DFT results

Crystal  Case  Functional  Remark  Shortest bond length Zr-O [Å]  Longest bond length Zr-O [Å]  Bond length Zr-F (to the adsorbate) [Å]
monoclinic ZrO$_{2}$($\bar{1}$11) hydroxylated to 4.5 bridged OH groups/nm²  surface Zr atom (bonded to 7 O, and to F of the adsorbate; 0.9 Å below the adsorbate-free surface's top heavy atom) beside reacted XeF2 (split into Xe (with no bond to the surface) and 2 × F (on Zr)), coverage 0.75 per nm²  r2SCAN+rVV10  other products may be lower  2.14  2.42  1.94